Computed values

LAK with a full core hole on r2SCAN geometries run on amorphous oxide of Ga and Zn in the atomic ratio 1:2, O atom (neighbours Ga at 1.83 Å (which has 4 O), Ga at 1.87 Å (4 O), Zn at 2.03 Å (4 O)), defect-free quenched configuration #6, spectral broadening 1 eV, measured ZnO peak used as the energy calibration standard (remark: not checked against measurements; a learned potential made the glass) finished: O K-edge σ_abs at peak 1 of 2 = 1.36 Mb, X-ray absorption cross-section σ at the 2nd of 2 O K-edge peaks = 0.41 Mb
rev-vdW-DF2 run on reaction Ta(HN(CH3)2)(N(CH3)2)2(NH)* → Ta(N(CH3)2)2(NH)* + HN(CH3)2* on N-terminated ε-TaN(10-11) finished: stretched Ta-N bond length in the TS geometry (bond breaking) = 3.84 Å, TS imaginary mode frequency with a frozen slab (absolute value) = 37 cm^-1, net QTAIM charge on the adsorbate in the transition state = -0.30 e, ΔE_ZPE‡ for the forward reaction = -0.09 eV
ωB97X-D3(BJ) run on reactant complex of the gas-phase ligand exchange WO2Cl2 + Al(N(CH3)2)3 → WO2(N(CH3)2)Cl + Al(N(CH3)2)2Cl, multiplicity = 1 finished: Al-Cl internuclear distance for the bond formed in going from reactants to products = 4.64 Å, Mayer bond order of the Al–Cl bond formed in the reaction = 0.00
r2SCAN+rVV10 run on bare (0001)-oriented Ru, band of the symmetric C-H stretch of CH3 bonded to In (2 modes per cell) at the reacting site after the step InMe3 → InMe2* + Me*, 1.0 nm² supercell (remark: not checked against measurements; the product may have lower forms) finished: absolute IR intensity A per cell (E-field perpendicular to the surface) = 14 km/mol
r2SCAN run on substitutionally Hf-doped MgZnO2 (Pmc21, 12.5% of Zn sites, 2.6×10²¹ cm⁻³), periodically doped ordered alloy, neutral impurities, r2SCAN cell parameters from before doping, excluding SOC (remark: not checked against measurements; the host is distorted throughout the cell) finished: E_v(doped) − E_v(undoped) for the lowest sublevel of the split edge = -0.485 eV, spectral weight w of the lowest-lying state split from the VB edge = 14 %, doping-induced shift of the second-lowest VBM-derived level = -0.115 eV, share of the valence-band-edge spectral weight in the second-lowest split level = 49 %
r2SCAN ΔSCF on HSE06 geometries run on SiO2 on GaN(1-100), Ga atom (bonded to 2 O at 1.78 to 2.12 Å and 2 N at 1.93 to 1.94 Å; 2.1 Å from the defect's centre; 0.6 Å into the GaN from the interface) at an N vacancy (charge +1; 0.6 Å into the GaN from the interface) in a stack (remark: atoms' shifts narrowly missed their lab check; one small model of the interface; atoms move off their sites) finished: change in the same atom's Ga 2p binding energy on introducing the defect = 1.01 eV
HSE06 run on interstitial O near the interface of Si4O5N2 on Si(001), 0.1 Å into the amorphous Si4O5N2 from interface 1, bonded to 2 Si at charge 0, bonded to 2 Si at charge -2 (remark: one site in one model; a metastable level; its rebonding leaves an atom further out short of a bond; this method missed its lab check) finished: E − E_v of Si for the vertical -1 → -2 transition = 1.03 eV, E_rel (q: -1 → -2, after the vertical transition) = 0.35 eV, ΔQ (-1/-2) = 2.4 amu^½ Å
scalar-relativistic PBE0 run on isolated neutral Lu–Lu atom pair, lowest-lying state found, measured from the free-atom dissociation limit (remark: not checked against measurements) finished: interaction energy at a separation of 2.6 Å = -0.943 eV
rev-vdW-DF2 run on CH3CHCH2N(CH3)CH3 adsorbate on a Ni/Si-terminated NiSi(010) slab (bulk axes b < a < c) finished: minimum adsorbate–surface C–Si distance = 1.94 Å, minimum adsorbate–surface N–Si distance = 2.05 Å, r_max(C–C), adsorbate-internal bonds = 1.54 Å, maximum C–N bond distance in the adsorbate = 1.50 Å
PBEsol run on Zr-doped wurtzite Al0.75Sc0.25N with Zr on 6.25% of cation sites and charge-compensating vacancies on 2.08% of cation sites, (0001) film, ε_xx = ε_yy = +1%, single SQS cell (Al32Sc12Zr3N48), lowest unconstrained switching pathway found, 48 f.u. switched (remark: not checked against measurements) finished: polarization reversal barrier = 41.8 meV per formula unit
DD-RSH-CAM run on ferroelectric lithium niobate [R3c], potassium at an interstitial site (K_{i}) (remark: a lower state may be missing; the guest may have taken a host atom's site; this method missed its lab check on levels) finished: ZPL energy for hole capture by the 0 charge state = 5.12 eV, relaxation energy E_rel (hole capture, initial charge 0) = 0.52 eV, average phonon energy ⟨ħω⟩ for hole trapping at a defect of charge 0 = 53 meV, lower-bound Huang-Rhys factor for capture of a hole by the defect with charge 0 = 9.8, classical barrier for nonradiative hole capture in charge state 0 = 10.14 eV, luminescence peak if a centre of charge 0 captures a hole radiatively = 4.60 eV
r2SCAN+rVV10 run on initially bare 4H-SiC(11-20) after adsorption of 3.7 H per nm², removal of one surface atom as SiH(g), surface unit cell of 1.07 nm² (remark: not checked against measurements; an upper bound) finished: minimum removal energy over the sites sampled, any ligands coming from the surface = 9.60 eV
rev-vdW-DF2 run on decomposition step of surface-bound cyclic C(CH2CH3)CH2CH2CH2CH2 to cyclic C(CH2CH3)CH2CH2CH2CH plus adsorbed H on Al/Ru-terminated RuAl(110) (remark: not checked against measurements) finished: reaction energy for separately adsorbed reactants and products = -0.71 eV
r2SCAN run on GaSb (gallium antimonide) [F-43m], Zn_Ga at the Ga core of the 90° Shockley partial dislocation, Burgers vector 1/6⟨112⟩, line along ⟨110⟩, glide plane (111), core structure: glide set, with the double-period reconstruction, one defect per 17.3 Å of line (remark: not checked against measurements; includes the potential of a charged line, which depends on the cell) finished: core-site defect level (+1/-1) above bulk E_v = 0.12 eV
HSE06 run on O vacancy near the HfO2/SiO2/Si0.75Ge0.25(001) interface (Si0.75Ge0.25 strained to Si), 1.2 Å into the amorphous SiO2 from interface 1, the upper (001) face of Si0.75Ge0.25 against SiO2, total charge 0, reaction: Si-Si + H2O → Si-OH + H-Si (remark: one path at one site in one model; may include a change elsewhere in the stack; not checked against measurements) finished: forward activation energy = 0.57 eV, back-reaction barrier, E_b,rev = 2.63 eV, energy of reaction (final minus initial state) = -2.06 eV
r2SCAN run on Bi diffusion along the coincidence interface of Cu(111) with N-terminated WC-type TaN(0001), 4:3 supercell match, relative rotation 30°, with the strain (-0.6% and -0.6%) applied to TaN (remark: this method missed its lab check; an idealized interface) finished: diffusion barrier of the Bi_CuV_Cu pair along [-101] = 1.24 eV, diffusion barrier of the Bi_CuV_Cu pair along [1-21] = 1.24 eV
PBEsol run on Ir (iridium) [Fm-3m], [1-10] step on the (110) surface, non-reconstructed (5 5 -1) vicinal slab, 1 ML step height, 9.6 Å terrace width finished: reduction in step energy per period due to relaxation = 3 meV, total coordination deficit per step period relative to the terraces (r_cut = 3.25 Å) = 0.00, period along the step edge = 2.71 Å, step height h = 1.36 Å
r2SCAN+rVV10 run on bare Si(111), with adatoms and rest atoms (2×2), etch step ClF3(g) → ClF2 (on 1 Si) + F (on 1 Si) (ClF3 breaking its Cl-F bond), 1.54 nm² cell (remark: not checked against measurements) finished: reaction energy ΔE_r from the isolated reactants to the product = -6.79 eV
r2SCAN-D4//ωB97X-D3(BJ) run on the gas-phase ion-pair formation e⁻ + BMe2(acac) → BMe2⁺ + acac⁻ + e⁻, acac: acetylacetonato (remark: not checked against measurements) finished: thermodynamic threshold (T = 0 K) = 8.78 eV
LAK on r2SCAN geometries run on a-InGaZnO4 (cooling rate 3 K/ps), O atom (bonded to 2 Ga and 1 Zn; 3.14 Å from the defect) at an O vacancy holding one H (charge -1; as H on metal; the missing O was bonded to 1 In, 1 Ga and 1 Zn; nearest metals Zn at 1.7 Å, In at 2.0 Å, Ga at 2.6 Å, Ga at 3.4 Å and Ga at 3.6 Å) (remark: such values missed their lab check; a learned potential made the glass; metals trap two of the electrons, and in HSE06 such forms are almost never as stable as charge +1; the sign means little, as η is near 1) finished: ¹⁷O NMR quadrupolar coupling parameter C_Q = -4.12 MHz
PBEsol ΔSCF on r2SCAN+rVV10 geometries run on a-Al2O3 with OH coverage of 7.2 nm⁻², Ru atom (in a molecule with no bond to the surface; bonded to 7 C) of intact adsorbed tricarbonyl(1,3-cyclohexadiene)ruthenium, 0.90 nm⁻² coverage (remark: not checked against measurements; one small patch, and a learned potential made the glass; the surface is metastable, as it has a lower form; less sure for a transition metal in a compound) finished: core-level Ru 3d5/2 binding-energy shift (relative to Ru bonded to 7 C in gaseous Ru(chd)(CO)3) = -0.25 eV
r2SCAN-D4//ωB97X-D3(BJ) run on intermediate in the gas-phase formation of Rh(CH3)4F2 and Al(CH3)2F from Rh(CH3)3F3 and Al(CH3)3 via ligand exchange, doublet, whose only reacting bonds are the old Rh-F and the new Al-F (remark: not checked against measurements; a species has a lower, rearranged form) finished: relative enthalpy at 298 K (vs. separated reactants) = -288.0 kJ/mol
BEEF-vdW on rescaled rev-vdW-DF2 geometries run on Ga substituting for one Ti atom at a depth of 3.1 Å in Si/Ti-terminated TiSi(210), unit-cell axes b < c < a, Ga not retained on the lattice site (remark: the same calculation in rev-vdW-DF2 missed its lab check on pure metals) finished: reaction energy of Ga-for-Ti substitution by GaH3 gas, with 3/2 H2(g) and solid Ti as by-products = 1.77 eV, ΔE_seg (this site minus the equivalent site at 5.1 Å depth) = -0.45 eV
LAK ΔSCF on r2SCAN geometries run on amorphous indium gallium zinc oxide with an atomic ratio of In:Ga:Zn = 2:3:1, O atom (of those within 4 Å) whose 1s level changes most at an O vacancy holding one H (charge +1) (remark: not checked against measurements; a learned potential made the glass; some sites include a lasting rearrangement of the glass) finished: 1-sigma scatter of the oxygen 1s core-electron binding energy shift (ΔCEBE) across 24 sites = 0.36 eV
r2SCAN+rVV10 run on a free-standing (100) film of 6 cation layers cut from polar orthorhombic (Pca21) ZrO2, polar axis c, with 1 HF taken up on each face per 26 Å² cell (remark: not checked against measurements; the bare film is only metastable; sensitive to the arrangement of H) finished: ΔIP vs. bare film (bulk VBM reference, mean of both surfaces) = 0.21 eV
RPBE on r2SCAN+rVV10 geometries run on short-circuited Mo(110)/Pca2_1-Hf0.5Zr0.5O2(001)/Mo(110) heterostructure, 8 cation planes thick, ordered alloy, bcc Mo strained to fit the film, abrupt single-domain model, polarization counted from cubic fluorite, with 1/2 O removed and 1/2 F added for each outermost cation at its top interface (remark: not checked against measurements; such voltages were far off in lab checks, mostly with the wrong sign) finished: (φ_n^top − φ_n^bottom)/e at zero displacement field = 0.01 V
HSE06 ΔSCF on r2SCAN+rVV10 geometries run on bare β-Si3N4(0001), C atom (bonded to 3 C and N; C-C 1.53 Å, C-N 1.56 Å) of intact adsorbed SiH2(NHtBu)2, coverage 0.67 per nm² (remark: not checked against measurements; the surface is metastable, as it has a lower form; partly dissociated, with a bond stretched by over 18%; at best metastable, as a reacted form is lower) finished: core-level C 1s binding-energy shift (relative to C bonded to N and 3 C in gaseous SiH2(NHtBu)2) = 0.74 eV
RPBE run on Mn grain boundary diffusion along the Σ9 (114)[1-10] symmetric tilt boundary in fcc Cu (remark: the same calculation in r2SCAN missed its lab check; may depend on the cell's width) finished: migration activation energy E_m of interstitial(cy) Mn parallel to [1-10] = 0.40 eV, migration activation energy E_m of interstitial(cy) Mn parallel to [22-1] = 0.81 eV
ωB97X-D3(BJ) run on gas-phase silylation TS for RuOF4 + SiHCl3 → RuO(SiCl3)F3 + HF, on the singlet surface finished: distance between the H and F atoms of the bond being made = 1.36 Å, MBO of the forming H–F bond = 0.23
DD-PBE0 on HSE06 geometries run on rutile SnO2 [P42/mnm], Al on Sn's site next to Zn on Sn's site, charge -2, spin 1/2, about Cs symmetry, nucleus: Zn with 5 O at 2.04 to 2.10 Å, part of the defect, 2.35 Å from the atom with the most spin (remark: the isotropic part lacks core polarization) finished: ⁶⁷Zn Fermi contact parameter a = -4.12 MHz, Zn-67 anisotropic HFCC A_dip (A∥ = A_iso + 2A_dip) = -0.16 MHz
HSE06 ΔSCF on r2SCAN+rVV10 geometries run on bare monoclinic HfO2(-111), surface Hf atom (bonded to 5 O, and to Cl of the adsorbate; 0.7 Å below the adsorbate-free surface's top heavy atom) beside the adsorbed product of the step SiCl3* → SiCl2* + Cl* (earlier: Si2Cl6 dissociates at its bond to SiCl3; SiCl3 = trichlorosilyl), coverage 0.76 per nm² (remark: its lab check passed, but had no case like this; the product may have lower forms; less sure for a transition metal in a compound) finished: Hf 4f7/2 chemical shift referenced to the substrate's own Hf 4f7/2 line = -0.11 eV
binary-encounter-Bethe (BEB) theory on G0W0 levels//ωB97X-D3(BJ) run on gaseous TiMe3, name: trimethyltitanium (remark: not checked against measurements) finished: total electron-impact ionization cross section at 8 eV = 0.0222 Å², total electron-impact ionization cross section at 10 eV = 0.309 Å², total electron-impact ionization cross section at 12 eV = 1.15 Å², total electron-impact ionization cross section at 15 eV = 2.94 Å², total electron-impact ionization cross section at 20 eV = 6.41 Å², total electron-impact ionization cross section at 30 eV = 11.0 Å²